Calculated properties

## ZrCrSc2Ge4Se12 (C2, monoclinic)
r2SCAN+rVV10 results
shear modulus: 20 GPa
Young's modulus: 49 GPa

## In3Ni (Cmcm, orthorhombic)
r²SCAN results
shear modulus: 28 GPa
Young's modulus: 75 GPa

## Ni2GeO4 (Imma, orthorhombic)
r2SCAN+U results
shear modulus: 86 GPa
Young's modulus: 224 GPa

## SnMgCa2Te4 (R-3m, rhombohedral)
r2SCAN+rVV10 results
shear modulus: 26 GPa
Young's modulus: 66 GPa